Calculated properties

## Si, nearest-neighbor In_Si–In_Si pair, charge -1, spin 1/2, about D3d symmetry, nucleus: In with 3 Si at 2.51 Å and 1 In at 2.78 Å, part of the defect and with the most spin, mean of 2 alike
PBEsol on HSE06 geometries results
net spin on the atom (in its Voronoi cell): 0.199 electrons

## InGaZnO4 (amorphous, low density, 4.75 g/cm³), O atom (bonded to 1 Ga and 2 Zn; 2.74 Å from the defect) at interstitial H (charge -1; as H on metal; nearest metals Ga at 1.6 Å, Zn at 2.4 Å, Ga at 3.3 Å, Zn at 3.4 Å and Zn at 3.5 Å)
DFT (r2SCAN) results
remark: such values missed their lab check; a learned potential made the glass; usually not the lowest form at this charge
quadrupole coupling C_Q of ¹⁷O: 5.58 MHz
field-gradient asymmetry η: 0.63

## reaction MoO2(acac)2(g) + 2 N2H4(g) → Mo(s) + 4 HCN(g) + 6 CO(g) + 9 H2(g), acac: acetylacetonate
ωB97M-V with measured sublimation enthalpies results
remark: this method missed its lab check
reaction enthalpy at 298 K: 9.57 eV

## cyclo[CH2CH2CH2CH2CHCH]* → cyclo[CH2CH2CH2CHCHCH]* + H* on Ru(0001)
optB88-vdW//rev-vdW-DF2 results
remark: not checked against measurements
reaction energy (each species adsorbed separately): -0.60 eV